compound & symmetry & functional & density [g/cm³] & energy above competing phases [meV/atom] & cohesive energy [eV/atom] \\
\hline
Ba3Nb2VO9 & P-3m1 & DFT (r2SCAN) & 6.47 & -25 & 6.44 \\